Computed values

compound	space group	system	functional	remark	result
Mo(110)/a-Al2O3/Mo(110) stack with 6.2 extra O atoms per nm²	-	O atom (bonded to 1 Al at 1.75 Å and 2 Mo at 2.01 to 2.20 Å; 1.7 Å into the amorphous Al2O3 from the electrode's outer plane) in a stack	r2SCAN meta-GGA	one small model of the interface; the stack has a lower, rebuilt form	ground-state QTAIM charge of O -1.40 e; electron accumulation on the atom upon its core ionization, counted over bands within approx. 1 eV of the Fermi level -0.04
methylated amorphous SiO2 with 2.8 × 10¹⁴ Si-CH3/cm² and 1.4 × 10¹⁴ OH/cm² (SiOCH model)	-	bis(ethylcyclopentadienyl)ruthenium adsorbed on a full inhibitor layer of (dimethylamino)dimethyl(octyl)silane (bound by SiMe2(nOct)(NMe2) + H* → SiC10H23* + C2H7N; 0.7 per nm²), 1.45 nm² supercell	transition-state theory on rev-vdW-DF2//r2SCAN+rVV10	not checked against measurements; one patch of a glass that a learned potential made; the slab may have a lower form; with estimated vibrations	log10 of the first-order rate constant for molecular desorption in s⁻¹ at 150 °C 12.2
polar Pca2₁ phase of ZrO2 with 12.5 cat.% In and compensating vacancies on 3.12% of O sites	-	0 GPa, one Zr28In4O62 quasirandom supercell, lowest of the unconstrained ferroelectric switching paths found, 32 formula units	HSE06 on r2SCAN+rVV10 geometries	-	calculated E_gap (at the transition state) 5.19 eV
Nb(110) with 3.3 Br/nm² on the terrace	-	etch step *NbBr2 + *Br → NbBr3(g) (the Nb is an adatom, and takes Br from the terrace), 1.23 nm² surface cell	r2SCAN+rVV10	not checked against measurements	reaction energy with the products still adsorbed 0.21 eV
diamond-cubic Ge	Fd-3m	interstitial Ta	HSE06 hybrid DFT	an unsure finite-size correction; a lower state may be missing; spin-orbit coupling matters here, and is left out; less sure for a partly filled d or f shell; a charge may not be stable; this method missed its lab check	double donor level (+2/+1) above Ev 0.20 eV; double donor level (+2/+1) below Ec 0.56 eV
elementary step CH3CH2CH2* + * → CH3CHCH2* + H* on RuAl(100) with Al termination	-	-	rev-vdW-DF2	not checked against measurements	ΔrE for separately adsorbed species 0.46 eV
Al2Ti	Cmmm	Ti on Al's site, the 4j Al site, with the a axis shorter than b	RPBE + defect scattering theory	not checked against measurements	Δρ0,avg/c in the dilute limit 50.8 μΩ cm per at.%
the reaction Zr(N(CH3)2)* → Zr(CH3NCH2)* + H* on Si-terminated ZrSi2(021) (axes c < a < b)	-	-	harmonic transition-state theory on rev-vdW-DF2	this method missed its lab check on barriers; the barrier may be too low, as DFT didn't follow the whole path	lg(k_fwd/s⁻¹) at 200 °C 3.8; lg(k_fwd/s⁻¹) at 300 °C 5.2; lg(k_fwd/s⁻¹) at 400 °C 6.3; 300 °C reverse rate constant per site at unit coverages, log10(k/s⁻¹) 7.4
Al8Mo3	C2/m, No. 12	molybdenum vacancy, Wyckoff multiplicity 4, point symmetry Cs, monoclinic angle β = 101°	RPBE + dilute-defect thermodynamics with r2SCAN vibrations	the same calculation in r2SCAN missed its lab check on diffusion in compounds	log10 of the equilibrium defect site fraction (per lattice site) at 400 °C, on-stoichiometry -13.7; lg cd at thermal equilibrium, 400 °C, +0.2 at.% Al off stoichiometry, cd per lattice site -6.6; lg cd at thermal equilibrium, 400 °C, +0.2 at.% Mo off stoichiometry, cd per lattice site -20.0
Zn-for-Ni substitution at the (110) twin interface in MnP-type NiSi	-	segregation site: most open Ni, boundary area per solute atom = 0.68 nm²	r2SCAN meta-GGA	not checked against measurements	E_seg relative to a substitutional site in bulk NiSi (negative if bound) -0.55 eV
MoCl5 adsorbed on bare W(110)	-	coverage 0.88 per nm², intact	rev-vdW-DF2	at best metastable, as a reacted form is lower in r2SCAN+rVV10	shortest Mo(adsorbate)-W(surface) bond length 2.60 Å
amorphous Si3N4 with 4.3 NH2 and 4.3 NH per nm²	-	reaction N-H* + MoO2Cl2 → N-MoO2Cl* + HCl at a full inhibitor layer of butanoic acid (bound by nPrCOOH + NH2* → C4H7O2* + NH3; 4.3 per nm²), 1.16 nm² cell, gas at 10 Pa	transition-state theory on r2SCAN+rVV10	not checked against measurements; its edge-sharing tetrahedra may be unusually reactive; one patch of a glass that a learned potential made; the slab has a lower form; with estimated vibrations	lg(r_net / s⁻¹) per site, competing pathways excluded, T = 250 °C -5.1; lg(r_net / s⁻¹) per site, competing pathways excluded, T = 400 °C -4.1; lg(r_net / s⁻¹) per site, competing pathways excluded, T = 550 °C -3.4
amorphous InGaZnO4	-	O atom (neighbours Ga at 1.80 Å (which has 4 O), Zn at 1.93 Å (4 O), In at 2.15 Å (4 O); 3.04 Å from the defect) at an O vacancy (charge +1; the missing O was bonded to 2 In, 1 Ga and 1 Zn; nearest metals In at 2.0 Å, Zn at 2.2 Å, Ga at 2.3 Å, In at 2.8 Å and Zn at 3.2 Å)	HSE06 on r2SCAN geometries	a learned potential made the glass; it may ionize in a larger cell; this form is never the stable one in HSE06	s-channel spin population in the atom's projector augmented-wave sphere 0.009 electrons; on-site p spin magnetisation within the PAW radius 0.051 electrons
abstraction reaction SiH2Cl2 + H → SiH2Cl + HCl in the gas phase	-	-	ωB97X-D3(BJ)	-	reacting Si-Cl bond length in reactant 1 2.04 Å; Mayer bond order of the reacting Si-Cl bond in the first reactant 1.18; atomic charge of Si in the first reactant from Hirshfeld population analysis 0.35 e
corundum (alumina)	-	substitutional calcium on the aluminum site, defects of charge -1, no scattering by free electrons or holes, mean over crystal directions	r2SCAN + T-matrix and Boltzmann transport	this method missed its lab check on dopants that give free carriers; the defect's scattering is probably a little low	defect concentration giving ΔκL/κL,0 = −10% at 300 K 3.7e+19 cm⁻³; defect concentration giving ΔκL/κL,0 = −50% at 300 K 7.2e+20 cm⁻³
B in place of Al at the 180° domain wall on (21-30) in wurtzite AlN	-	an IDB* with a kink every 2½ cells, whose step moves those kinks, charge 0, one defect per 82 Å² of wall	r2SCAN+rVV10	-	min. B bond length (most stable DW site) 1.64 Å; B Bader charge at the energetically favored wall site 2.20 e; shortest B bond length in the preferred domain 1.66 Å; B Bader charge in the more stable domain 2.18 e
gas-phase ion-pair formation e⁻ + BH2(OEt) → BH(OEt)⁺ + H⁻ + e⁻	-	-	ωB97M-V//ωB97X-D3(BJ)	not checked against measurements	Eth (thermochemical, 0 K) 9.73 eV
aqueous cleavage of the Si-Si bond of SiH(OSiH3)2-SiH3 (a cluster model of silicon's native oxide) by water	-	associative mechanism, in pure water, 3 extra water molecules treated explicitly	ωB97M-V/SMD//B3LYP-D4	this method missed its lab check	Gibbs energy of activation at 25 °C taken as the largest increase from the reactants or any preceding minimum 99.5 kJ/mol; base-10 logarithm of the per-bond Eyring rate (s⁻¹) in neat water at 25 °C -4.6
TiCl3(ads) → TiCl2(ads) + Cl(ads) on C54-TiSi2(131) (Si/Ti termination, a < b < c)	-	-	harmonic transition-state theory on r2SCAN+rVV10//rev-vdW-DF2	the same calculation in rev-vdW-DF2 missed its lab check on barriers	lg(k_fwd/s⁻¹) at 200 °C 3.7; lg(k_fwd/s⁻¹) at 300 °C 5.2; lg(k_fwd/s⁻¹) at 400 °C 6.3; 300 °C reverse rate constant per site at unit coverages, log10(k/s⁻¹) 4.1
reaction Al(CH3CH(CH2)CH3)2* + Ti(N(CH3)2)2Cl2* → Al(CH3CH(CH2)CH3)2Cl* + Ti(N(CH3)2)2Cl* on Al-terminated γ-TiAl(110)	-	-	RPBE//rev-vdW-DF2	-	reaction barrier referenced to the separately adsorbed reactants 0.64 eV
Ge + Tc system (two neutral atoms in free space)	-	collision: head-on, energy: CM frame, electronic state: lowest found	scalar-relativistic MP2	not checked against measurements	distance of closest approach r0 at E = 1000 eV 0.618 Å
cubic dysprosium oxide	-	molybdenum interstitial defect, dopant-favourable growth limit, μ_Mo − μ_Mo(elemental) = 0 eV	r2SCAN with HSE06 band edges	a lower state may be missing; the guest's 4f shell is frozen; not checked against measurements	energy of formation for net charge +2 with the electron chemical potential at the VBM -2.06 eV; energy of formation for net charge +1 with the electron chemical potential at the VBM 1.10 eV; energy of formation for net charge 0 with the electron chemical potential at the VBM 5.28 eV
gaseous CoF2	-	name: cobalt difluoride	B2GP-PLYP-D3(BJ)//ωB97X-D3(BJ)	not checked against measurements; spin-contaminated	vertical EA 1.63 eV; electron affinity E(optimized neutral) − E(optimized anion) 1.67 eV; first VDE of the corresponding monoanion 1.77 eV
Ti_Se in free-standing monolayer 2H-MoSe2	-	-	HSE06 hybrid DFT	a charge is only barely stable	equilibrium charge state at midgap 0.00 e; upper limit of the stable charge-state range 1 e; stable charge state, min. -1 e